Task: estimate the DFT (r2SCAN) result for HoTaO₄ (C2/c, monoclinic).
Answer: density 9.40 g/cm³ and energy above competing phases -66 meV/atom

As measured, PbTe (Fm-3m) has a density of 8242 kg/m³ (cubic, 300 K) and a cohesive energy of 465 kJ/mol (heats of formation).
Q: What does r2SCAN+rVV10 give for B1 PbTe?
A: The density is 8.13 g/cm³, the energy above competing phases is -282 meV/atom and the cohesive energy is 3.29 eV/atom.

Task: estimate the r2SCAN+rVV10 result for Sr2OSe (P4/nmm).
Answer: density 4.59 g/cm³, energy above competing phases 71 meV/atom and cohesive energy 5.00 eV/atom

Q: What does r2SCAN+rVV10 give for Sr₃GeN₃ (R-3, rhombohedral)?
A: The density is 4.79 g/cm³, the energy above competing phases is 1 meV/atom and the cohesive energy is 4.33 eV/atom.

Task: estimate the r2SCAN+rVV10 result for Hf₂O (P-31m, trigonal).
Answer: density 13.66 g/cm³, energy above competing phases 19 meV/atom, cohesive energy 7.36 eV/atom and states at Fermi level 0.23 per eV per atom

Q: What does r2SCAN+rVV10 give for Ba(C₃H₂O₃N₃)₂·2H₂O (P-1, triclinic)?
A: The density is 2.58 g/cm³, the energy above competing phases is 9 meV/atom and the cohesive energy is 5.07 eV/atom.

Task: estimate the DFT (r2SCAN) result for FeCuSb (P4/nmm, tetragonal).
Answer: density 8.37 g/cm³, energy above competing phases 45 meV/atom, cohesive energy 3.66 eV/atom and states at Fermi level 0.38 per eV per atom

Q: What does DFT (r2SCAN) give for HfTiC₂ (R-3m, rhombohedral)?
A: The density is 9.16 g/cm³, the energy above competing phases is 48 meV/atom, the cohesive energy is 7.57 eV/atom and the states at Fermi level is 0.12 per eV per atom.

Q: What does DFT (LDA) give for Zr₄SiC₃ (P6₃/mmc, hexagonal)?
A: The density is 6.34 g/cm³, the energy above competing phases is 44 meV/atom and the states at Fermi level is 0.25 per eV per atom.

Task: estimate the DFT (r2SCAN) result for Nb₇Fe₆ (R-3m, rhombohedral).
Answer: density 8.37 g/cm³, energy above competing phases 10 meV/atom, cohesive energy 5.63 eV/atom and states at Fermi level 0.72 per eV per atom

Q: What does r2SCAN+rVV10 give for Ni₄Sb₃Te₅ (R3, rhombohedral)?
A: The density is 8.15 g/cm³, the energy above competing phases is 49 meV/atom, the cohesive energy is 3.59 eV/atom and the states at Fermi level is 0.50 per eV per atom.

Task: estimate the DFT (r2SCAN) result for Sc3GaO6 (Ia-3).
Answer: density 4.38 g/cm³, energy above competing phases 45 meV/atom and cohesive energy 6.57 eV/atom

Q: What does vdW-DF3-opt2 give for MgZn₂Te₃ (Cc, monoclinic)?
A: The density is 4.91 g/cm³ and the energy above competing phases is 12 meV/atom.

Task: estimate the r2SCAN+rVV10 result for In₃₂P₃₁S (P-43m, cubic).
Answer: density 4.72 g/cm³, energy above competing phases 16 meV/atom, cohesive energy 3.44 eV/atom and states at Fermi level 0.10 per eV per atom

Q: What does r2SCAN+rVV10 give for Cd₅TeS₄ (R3m, rhombohedral)?
A: The density is 5.08 g/cm³, the energy above competing phases is 33 meV/atom and the cohesive energy is 2.84 eV/atom.

Task: estimate the DFT (r2SCAN) result for SrHg₂Cd₉ (I4₁/amd, tetragonal).
Answer: density 8.93 g/cm³, energy above competing phases 14 meV/atom, cohesive energy 1.19 eV/atom and states at Fermi level 0.23 per eV per atom

Experimentally, TbB12 (Fm-3m) has a density of 4.536 g/cm³ (X-ray density).
Q: What does DFT (r2SCAN) give for TbB₁₂ (Fm-3m, cubic)?
A: The density is 4.55 g/cm³, the energy above competing phases is -10 meV/atom and the states at Fermi level is 0.07 per eV per atom.

Task: estimate the DFT (r2SCAN) result for Y16Si48N (P4mm) (no spin).
Answer: density 4.06 g/cm³, cohesive energy 4.83 eV/atom and states at Fermi level 0.33 per eV per atom

Q: What does DFT (r2SCAN) give for Nb₁₆O₂₄F (P-1, triclinic) (no spin)?
A: The density is 6.84 g/cm³, the cohesive energy is 6.68 eV/atom and the states at Fermi level is 0.255 per eV per atom.

Task: estimate the r2SCAN+U result for Ni₁₅CoSi₈O₃₂ (C2/m, monoclinic).
Answer: density 5.31 g/cm³ and energy above competing phases 1 meV/atom

Experiment gives GeSeS (β) a density of 3.6 g/cm³ (phase obtained by shock compression).
Task: estimate the r2SCAN+rVV10 result for GeSeS (I2₁2₁2₁, orthorhombic).
Answer: density 4.03 g/cm³, energy above competing phases 4 meV/atom and cohesive energy 3.63 eV/atom

Task: estimate the r2SCAN+rVV10 result for CdIn₂GeAs₄ (I-4, tetragonal).
Answer: density 5.59 g/cm³, energy above competing phases 20 meV/atom, cohesive energy 3.09 eV/atom and states at Fermi level 0.00 per eV per atom

When Mg2B2O5 (P-1) is measured, the density is 2.92 g/cm³ (triclinic).
Q: What does DFT (r2SCAN) give for triclinic Mg₂B₂O₅?
A: The density is 2.92 g/cm³, the energy above competing phases is -17 meV/atom and the cohesive energy is 6.18 eV/atom.

Q: What does DFT (r2SCAN) give for Yb₂AlSi₂ (P4/mbm, tetragonal)?
A: The density is 7.15 g/cm³, the energy above competing phases is -24 meV/atom, the cohesive energy is 4.05 eV/atom and the states at Fermi level is 0.92 per eV per atom.

Task: estimate the r2SCAN+U result for Ti₂VO₅ (Cmcm, orthorhombic).
Answer: density 4.06 g/cm³, energy above competing phases 32 meV/atom and states at Fermi level 0.21 per eV per atom

Task: estimate the DFT (r2SCAN) result for TaVO₅ (Pnma, orthorhombic).
Answer: density 4.50 g/cm³, energy above competing phases -44 meV/atom and cohesive energy 6.64 eV/atom

Q: What does DFT (r2SCAN) give for Y₇Zr₈TiN₁₆ (P-1, triclinic) (no spin)?
A: The density is 6.54 g/cm³, the cohesive energy is 6.80 eV/atom and the states at Fermi level is 0.264 per eV per atom.

Q: What does DFT (r2SCAN) give for Ba₃SnN (P4/mmm, tetragonal)?
A: The density is 5.32 g/cm³, the energy above competing phases is 63 meV/atom, the cohesive energy is 3.52 eV/atom and the states at Fermi level is 0.64 per eV per atom.

Task: estimate the r2SCAN0 result for LiCa₇(O₂)₈ (P1, triclinic).
Answer: density 3.10 g/cm³ and energy above competing phases 70 meV/atom

Q: What does DFT (r2SCAN) give for Fe5Ni7 (C2/m)?
A: The density is 8.60 g/cm³, the energy above competing phases is 46 meV/atom, the cohesive energy is 4.72 eV/atom and the states at Fermi level is 0.64 per eV per atom.

Task: estimate the r2SCAN+rVV10 result for K₂Sc₂Bi₂S (I4/mmm, tetragonal).
Answer: density 4.74 g/cm³, energy above competing phases -39 meV/atom, cohesive energy 3.78 eV/atom and states at Fermi level 0.18 per eV per atom

Q: What does DFT (r2SCAN) give for HfZr₃O₈ (P1, triclinic)?
A: The density is 7.09 g/cm³, the energy above competing phases is 18 meV/atom and the cohesive energy is 7.59 eV/atom.